First-principles data

* BaMgIn2 intermetallic in #225: PBEsol shear modulus (VRH average) 6.26 GPa, E_VRH 17.72 GPa, C11 53.97 GPa, C12 25.90 GPa, C44 3.39 GPa, Poisson's ratio (Voigt–Reuss–Hill average) 0.416
* SnBi4O7 (tin bismuth oxide) in #164: rVV10 mean atomic volume 17 Å³/atom
* AgMn2InTe4 in I-42m: r²SCAN (remark: without LO-TO splitting) highest-frequency Γ mode without LO–TO splitting 188 cm^-1
* Re3Ga intermetallic in #225: r²SCAN frequency of the lowest Γ-point optical mode (negative values denote imaginary frequencies) 64.20 cm^-1
* MgSc2CAs in #123, at the lattice parameters of MgSc2CSb: SevenNet-0 (machine-learned potential) (remark: without LO-TO splitting) highest-frequency Γ mode without LO–TO splitting 416 cm^-1
* SrSnTeO6 in #149: rev-vdW-DF2 CBM effective mass 0.42 mₑ
* MgPt2In intermetallic in #139: HSE06 C13 128.6 GPa, C33 220.2 GPa, C44 78.99 GPa, Poisson's ratio (Voigt–Reuss–Hill average) 0.314, longitudinal sound speed in the polycrystalline material 4.238 km s⁻¹, transverse elastic wave velocity in the polycrystal 2.207 km s⁻¹
* YScAs2O8 in #119: HISS C44 78.45 GPa, Poisson's ratio (Voigt–Reuss–Hill average) 0.302, longitudinal sound speed in the polycrystalline material 7.307 km s⁻¹, transverse elastic wave velocity in the polycrystal 3.892 km s⁻¹, θD from the mean sound velocity 562.9 K